{"formula": "pristine Mo(110)", "case": "FC6H4NH2 adsorbed, 1.12 nm² supercell", "xc": "optB88-vdW//r²SCAN+rVV10", "remark": "not checked against measurements", "molecular adsorption energy, E(surface + molecule) − E(surface) − E(molecule) [eV]": -2.78}
{"formula": "pristine Ru(0001)", "case": "1-hexene adsorbed, 1.01 nm² supercell", "xc": "RPBE//r²SCAN+rVV10", "remark": "not checked against measurements", "molecular adsorption energy, E(surface + molecule) − E(surface) − E(molecule) [eV]": -0.04}
{"formula": "bare W(110)", "case": "(cyclopentadienyl)tris(dimethylamido)hafnium adsorbed on a full inhibitor layer of benzotriazole (bound by benzotriazole → C6H5N3*; 2.0 per nm²), less one molecule per cell,, 1.48 nm² cell", "xc": "rev-vdW-DF2//r²SCAN+rVV10", "remark": "not checked against measurements", "molecular adsorption energy, E(surface + molecule) − E(surface) − E(molecule) [eV]": -2.05}
{"formula": "clean (100) surface of TiN", "case": "MoOCl4 adsorbed on a full inhibitor layer of butanal (bound by butanal → C4H7O* + ½ H2; 5.6 per nm²), 1.78 nm² supercell", "xc": "optB88-vdW//r²SCAN+rVV10", "remark": "not checked against measurements; the adsorbed precursor is ionized, so this holds only at about one per cell", "molecular adsorption energy, E(surface + molecule) − E(surface) − E(molecule) [eV]": -1.71}
{"formula": "amorphous Si3N4 with 4.3 NH2 and 4.3 NH per nm²", "case": "bis(ethylcyclopentadienyl)ruthenium adsorbed on a full inhibitor layer of butylamine (bound by BuNH2 → C4H11N*; 1.7 per nm²), 1.16 nm² cell", "xc": "rev-vdW-DF2//r²SCAN+rVV10", "remark": "not checked against measurements; one patch of a glass that a learned potential made; the reference layer relaxed to a lower form; the slab has a lower form", "molecular adsorption energy, E(surface + molecule) − E(surface) − E(molecule) [eV]": -0.96}
{"formula": "methylated amorphous SiO₂ as a model for SiOCH, with 2.8 Si–CH₃ nm⁻² and 1.4 OH nm⁻²", "case": "(cyclopentadienyl)tris(dimethylamido)hafnium adsorbed, 1.45 nm² supercell", "xc": "optB88-vdW//r²SCAN+rVV10", "remark": "not checked against measurements; one patch of a glass that a learned potential made; the slab may have a lower form", "molecular adsorption energy, E(surface + molecule) − E(surface) − E(molecule) [eV]": -1.20}
{"formula": "pristine Cu(110)", "case": "H2 adsorbed, 1.08 nm² supercell", "xc": "optB88-vdW//r²SCAN+rVV10", "remark": "not checked against measurements", "molecular adsorption energy, E(surface + molecule) − E(surface) − E(molecule) [eV]": 0.02}
{"formula": "amorphous Al₂O₃ with 7.2 OH per 100 Å² of surface", "case": "MoO2Cl2 adsorbed on a full inhibitor layer of butanoic acid (bound by nPrCOOH + OH* → C4H7O2* + H2O; 4.5 per nm²), 1.11 nm² supercell", "xc": "r²SCAN+rVV10", "remark": "not checked against measurements; one patch of a glass that a learned potential made; the slab has a lower form", "molecular adsorption energy, E(surface + molecule) − E(surface) − E(molecule) [eV]": -0.48}
{"formula": "hydroxylated monoclinic ZrO₂(1̄11) with 4.5 bridging OH nm⁻²", "case": "H2O adsorbed on a full inhibitor layer of butylphosphonic acid (bound by BuPO3H2 + OH* → PC4H10O3* + H2O; 4.5 per nm²), 1.33 nm² supercell", "xc": "optB88-vdW//r²SCAN+rVV10", "remark": "r2SCAN+rVV10 missed its lab check on layers' densities and losses; the reference surface relaxed to a lower form", "molecular adsorption energy, E(surface + molecule) − E(surface) − E(molecule) [eV]": -0.44}
{"formula": "(1̄11) facet of monoclinic HfO₂ bearing 2.3 terminal and 2.3 bridging hydroxyl (OH) groups per square nanometer", "case": "(dimethylamino)trimethylsilane adsorbed, 1.31 nm² supercell", "xc": "optB88-vdW//r²SCAN+rVV10", "remark": "not checked against measurements", "molecular adsorption energy, E(surface + molecule) − E(surface) − E(molecule) [eV]": -1.22}
{"formula": "amorphous Ta₂O₅ with 4.7 OH per 100 Å² of surface", "case": "HfCl4 adsorbed on a full inhibitor layer of acetylacetone (enol) (bound by Hacac + OH* → C5H7O2* + H2O; 3.1 per nm²), 1.27 nm² supercell", "xc": "ωB97M-V//r²SCAN+rVV10", "remark": "not checked against measurements; one patch of a glass that a learned potential made; the slab has a lower form", "molecular adsorption energy, E(surface + molecule) − E(surface) − E(molecule) [eV]": -2.01}
{"formula": "Si(100)-(2×1) with two H per dimer, one on each dimer atom", "case": "RuO4 adsorbed, 1.18 nm² supercell", "xc": "HSE06-D3(BJ)//r²SCAN+rVV10", "remark": "not checked against measurements; a lower, reacted state exists; an electron probably moves on adsorption", "molecular adsorption energy, E(surface + molecule) − E(surface) − E(molecule) [eV]": -0.34}
{"formula": "amorphous MoO₃ surface bearing 4.1 OH groups per square nanometer, a model of the native oxide on Mo metal", "case": "bis(cyclopentadienyl)dihydridomolybdenum adsorbed, 1.46 nm² supercell", "xc": "optB88-vdW//r²SCAN+rVV10", "remark": "not checked against measurements; one patch of a glass that a learned potential made", "molecular adsorption energy, E(surface + molecule) − E(surface) − E(molecule) [eV]": -2.05}
{"formula": "amorphous TiO₂ with 4.1 OH per 100 Å² of surface", "case": "Hf(NO3)4 adsorbed, 1.46 nm² supercell", "xc": "ωB97M-V//r²SCAN+rVV10", "remark": "not checked against measurements; one patch of a glass that a learned potential made", "molecular adsorption energy, E(surface + molecule) − E(surface) − E(molecule) [eV]": -1.85}